Calculated properties

[DFT-HSE06] MgHgZn2S4 (I-42m): calculated band-gap energy = 2.73 eV
[r2SCAN+rVV10] COF2 (P-421m, No. 113): calculated band-gap energy = 7.31 eV
[GW (G0W0@r2SCAN)] AgRhS2 (silver rhodium sulfide) (P21/m, No. 11), start: r²SCAN: calculated band-gap energy = 1.33 eV
[r2SCAN+rVV10] cadmium diarsenide (CdAs2) (I4122, No. 98): calculated band-gap energy = 0.62 eV; vs experiment: band gap 1.0 eV (tetragonal)